First-principles data

tetragonal Mn1 Rh1 Zr2 in P4/mmm was studied in MACE-MPA-0 (machine-learned potential), where its G$_H$ equals 53.30 GPa, its aggregate Young's modulus Y (VRH) equals 141.5 GPa, its elastic stiffness c11 equals 237.4 GPa, its elastic stiffness c12 equals 86.45 GPa, its elastic stiffness c13 equals 90.37 GPa and its elastic stiffness c33 equals 219.6 GPa.

tetragonal Cu1 Ru4 Ti5 in P4/m was studied in PET-MAD-S 1.6 (machine-learned potential), where its G$_H$ equals 77.95 GPa, its aggregate Young's modulus Y (VRH) equals 198.7 GPa, its elastic stiffness c11 equals 247.4 GPa, its elastic stiffness c12 equals 101.9 GPa, its elastic stiffness c13 equals 82.30 GPa and its elastic stiffness c33 equals 294.6 GPa.

MgZn4S3Te2 in R3m was studied in PET-OMAD-S (machine-learned potential), where its G$_H$ equals 20.37 GPa, its aggregate Young's modulus Y (VRH) equals 54.51 GPa, its elastic stiffness c11 equals 87.67 GPa, its elastic stiffness c12 equals 40.75 GPa, its elastic stiffness c13 equals 33.70 GPa and its elastic stiffness c33 equals 115.4 GPa.

Within PET-OMat-S (machine-learned potential), orthorhombic Cr1 Ru5 V6 in Immm is found to have a G$_H$ of 96.80 GPa, an aggregate Young's modulus Y (VRH) of 255.6 GPa, a Hill-averaged Poisson ratio of 0.320, a polycrystalline longitudinal elastic wave velocity v$_l$ of 6.392 km s⁻¹, a speed of sound (shear waves, polycrystal) of 3.288 km s⁻¹ and a θ$_D$ from elastic constants of 462.3 K.

CdHg5Te6 in P31m was studied in PET-OMAD-S (machine-learned potential), where its G$_H$ equals 10.64 GPa, its aggregate Young's modulus Y (VRH) equals 29.22 GPa, its maximum zone-centre phonon frequency ω$_{max}$ of the modelled cell equals 146.3 1/cm, its excess enthalpy over a mechanical mixture of P63mc HgTe and P63mc CdTe equals 1.888 meV per atom, its Hill-averaged Poisson ratio equals 0.373 and its polycrystalline longitudinal elastic wave velocity v$_l$ equals 2.642 km s⁻¹.

tetragonal ordered Rb$_{0.5}$K$_{0.5}$MgBi in P4mm was studied in PBEsol, where its G$_H$ equals 12.72 GPa, its aggregate Young's modulus Y (VRH) equals 31.61 GPa, its elastic stiffness c11 equals 48.29 GPa, its elastic stiffness c12 equals 7.33 GPa, its elastic stiffness c13 equals 11.87 GPa and its elastic stiffness c33 equals 28.60 GPa.

Within PBEsol, orthorhombic Cs1 F3 Na2 in Immm is found to have a G$_H$ of 17.35 GPa, an aggregate Young's modulus Y (VRH) of 44.74 GPa, a Hill-averaged Poisson ratio of 0.290, a polycrystalline longitudinal elastic wave velocity v$_l$ of 3.938 km s⁻¹ and a speed of sound (shear waves, polycrystal) of 2.143 km s⁻¹.

monoclinic Al8 As1 Cd2 P5 Sb2 Se2 in Pm was studied in PET-OMAD-S (machine-learned potential), where its G$_H$ equals 30.48 GPa, its aggregate Young's modulus Y (VRH) equals 79.33 GPa, its maximum zone-centre phonon frequency ω$_{max}$ of the modelled cell equals 427.1 1/cm, its excess enthalpy over a mechanical mixture of Pm CdAl$_4$SbAs$_3$Se and Pm CdAl$_4$SbP$_3$Se equals -0.301 meV per atom, its Hill-averaged Poisson ratio equals 0.301 and its polycrystalline longitudinal elastic wave velocity v$_l$ equals 5.319 km s⁻¹.

Within PET-OMat-S (machine-learned potential), monoclinic Al1 Ga2 In3 Te6 in Cm is found to have a G$_H$ of 17.23 GPa, an aggregate Young's modulus Y (VRH) of 44.81 GPa, a maximum zone-centre phonon frequency ω$_{max}$ of the modelled cell of 197.7 1/cm, an excess enthalpy over a mechanical mixture of C2/m In$_2$GaTe$_3$ and C2/m Al$_2$GaTe$_3$ of -2.068 meV per atom, a Hill-averaged Poisson ratio of 0.300 and a polycrystalline longitudinal elastic wave velocity v$_l$ of 3.135 km s⁻¹.

Within PET-OMat-S (machine-learned potential), hexagonal Au1 Ga1 Sc1 in P6$_3$/mmc is found to have a G$_H$ of 45.17 GPa, an aggregate Young's modulus Y (VRH) of 117.7 GPa, an elastic stiffness c11 of 205.7 GPa, an elastic stiffness c12 of 91.75 GPa, an elastic stiffness c13 of 57.04 GPa and an elastic stiffness c33 of 120.5 GPa.

tetragonal Ir5 Ta4 in I4/mmm was studied in MACE-MPA-0 (machine-learned potential), where its G$_H$ equals 91.68 GPa, its aggregate Young's modulus Y (VRH) equals 245.9 GPa, its elastic stiffness c11 equals 346.2 GPa, its elastic stiffness c12 equals 249.3 GPa, its elastic stiffness c13 equals 199.4 GPa and its elastic stiffness c33 equals 340.0 GPa.

Within MACE-MPA-0 (machine-learned potential), tetragonal Co1 In4 Ni1 Sc6 in I4/mmm is found to have a G$_H$ of 36.96 GPa, an aggregate Young's modulus Y (VRH) of 95.03 GPa, a maximum zone-centre phonon frequency ω$_{max}$ of the modelled cell of 223.7 1/cm, an excess enthalpy over a mechanical mixture of P4/mmm Sc$_3$CoIn$_2$ and P4/mmm Sc$_3$NiIn$_2$ of 0.047 meV per atom, a Hill-averaged Poisson ratio of 0.285 and a polycrystalline longitudinal elastic wave velocity v$_l$ of 4.607 km s⁻¹.

tetragonal Mg2 Si1 Sn1 Sr1 in I4mm was studied in PET-MAD-S 1.6 (machine-learned potential), where its G$_H$ equals 34.07 GPa, its aggregate Young's modulus Y (VRH) equals 81.97 GPa, its elastic stiffness c11 equals 100.3 GPa, its elastic stiffness c12 equals 9.47 GPa, its elastic stiffness c13 equals 24.79 GPa and its elastic stiffness c33 equals 96.00 GPa.

monoclinic F1 I2 K1 Sn1 in P2$_1$/m was studied in SevenNet-0+D3(BJ) (machine-learned potential) (remark: doubtful: it relaxed to a cell whose proportions differ from the given one's by over 8%), where its G$_H$ equals 5.80 GPa, its aggregate Young's modulus Y (VRH) equals 14.96 GPa and its Hill-averaged Poisson ratio equals 0.289.

monoclinic C2 Ni3 Pd3 in C2 was studied in PET-OMat-S (machine-learned potential), where its G$_H$ equals 50.43 GPa, its aggregate Young's modulus Y (VRH) equals 138.0 GPa, its maximum zone-centre phonon frequency ω$_{max}$ of the modelled cell equals 612.3 1/cm, its excess enthalpy over a mechanical mixture of R$\bar{3}$c Ni$_3$C and R$\bar{3}$c Pd$_3$C equals 38.40 meV per atom, its Hill-averaged Poisson ratio equals 0.368 and its polycrystalline longitudinal elastic wave velocity v$_l$ equals 5.103 km s⁻¹.

Within PBEsol, monoclinic Mg1 Pb7 Se8 in C2/m is found to have a G$_H$ of 28.46 GPa, an aggregate Young's modulus Y (VRH) of 72.52 GPa and a Hill-averaged Poisson ratio of 0.274.

Within PET-OMat-S (machine-learned potential), monoclinic Ba1 Cu1 Fe1 Ga5 in C2/m is found to have a G$_H$ of 34.10 GPa, an aggregate Young's modulus Y (VRH) of 85.17 GPa, a maximum zone-centre phonon frequency ω$_{max}$ of the modelled cell of 290.1 1/cm, an excess enthalpy over a mechanical mixture of Immm BaFe$_2$Ga$_5$ and Immm BaCu$_2$Ga$_5$ of -3.268 meV per atom, a Hill-averaged Poisson ratio of 0.249 and a polycrystalline longitudinal elastic wave velocity v$_l$ of 3.957 km s⁻¹.

Within PBEsol, orthorhombic Cd1 Hg2 Se1 Te2 in Cmc2$_1$ is found to have a G$_H$ of 13.67 GPa, an aggregate Young's modulus Y (VRH) of 37.19 GPa, a Hill-averaged Poisson ratio of 0.360, a polycrystalline longitudinal elastic wave velocity v$_l$ of 2.937 km s⁻¹, a speed of sound (shear waves, polycrystal) of 1.373 km s⁻¹ and a θ$_D$ from elastic constants of 144.4 K.

Fe2HfF8 in I-42m was studied in PBEsol, where its G$_H$ equals 31.59 GPa, its aggregate Young's modulus Y (VRH) equals 87.11 GPa, its elastic stiffness c11 equals 146.4 GPa, its elastic stiffness c12 equals 94.93 GPa, its elastic stiffness c13 equals 101.0 GPa and its elastic stiffness c33 equals 211.7 GPa.

tetragonal Cs1 Cu1 F3 in I4/mcm was studied in PET-MAD-S 1.6 (machine-learned potential), where its G$_H$ equals 20.84 GPa, its aggregate Young's modulus Y (VRH) equals 53.17 GPa, its elastic stiffness c11 equals 58.41 GPa, its elastic stiffness c12 equals 10.84 GPa, its elastic stiffness c13 equals 31.62 GPa and its elastic stiffness c33 equals 135.4 GPa.

orthorhombic ordered In$_{0.5}$Ga$_{0.5}$Se in Pmma was studied in PET-MAD-S 1.6+D3(BJ) (machine-learned potential), where its G$_H$ equals 15.38 GPa, its aggregate Young's modulus Y (VRH) equals 39.49 GPa and its Hill-averaged Poisson ratio equals 0.284.

Within EAM (force field), orthorhombic Ag3 Al4 Co2 Cu1 in Amm2 is found to have a G$_H$ of 38.91 GPa, an aggregate Young's modulus Y (VRH) of 105.3 GPa, a maximum zone-centre phonon frequency ω$_{max}$ of the modelled cell of 287.3 1/cm, a Hill-averaged Poisson ratio of 0.353, a polycrystalline longitudinal elastic wave velocity v$_l$ of 5.058 km s⁻¹ and a speed of sound (shear waves, polycrystal) of 2.414 km s⁻¹.

Au5Cu3Ni in Fmm2 was studied in SevenNet-0 (machine-learned potential), where its G$_H$ equals 18.13 GPa, its aggregate Young's modulus Y (VRH) equals 52.24 GPa, its maximum zone-centre phonon frequency ω$_{max}$ of the modelled cell equals 159.3 1/cm, its excess enthalpy over a mechanical mixture of I4/mmm Au$_5$Cu$_4$ and I4/mmm Au$_5$Ni$_4$ equals 7.738 meV per atom, its Hill-averaged Poisson ratio equals 0.441 and its polycrystalline longitudinal elastic wave velocity v$_l$ equals 3.395 km s⁻¹.

monoclinic ordered ZrMo$_{0.75}$W$_{0.25}$Si in C2/m was studied in PET-MAD-S 1.6 (machine-learned potential), where its G$_H$ equals 74.45 GPa, its aggregate Young's modulus Y (VRH) equals 193.4 GPa, its maximum zone-centre phonon frequency ω$_{max}$ of the modelled cell equals 356.3 1/cm, its excess enthalpy over a mechanical mixture of I4/mmm ZrMoSi and I4/mmm ZrWSi equals 2.396 meV per atom, its Hill-averaged Poisson ratio equals 0.299 and its polycrystalline longitudinal elastic wave velocity v$_l$ equals 5.818 km s⁻¹.